{"formula": "Pd5MoSi4", "sg": "P4/mmm", "xc": "r²SCAN", "remark": "without LO-TO splitting", "highest optical phonon frequency at Γ [cm⁻¹]": 303}
{"formula": "CaTiGe2O7", "sg": "C2", "xc": "rigid-ion Morse (force field)", "remark": "without LO-TO splitting", "highest optical phonon frequency at Γ [cm⁻¹]": 924}